Computed values

DFT (r2SCAN) run on (0 1 0)-oriented tin sesquiselenide surface [Pnma, no. 62], 6.0 Å slab finished: average nearest-neighbor distance ⟨dNN⟩ = 2.576 angstrom, height difference between the highest and lowest nuclei in the film = 6.553 angstrom, minimum interatomic distance = 2.408 angstrom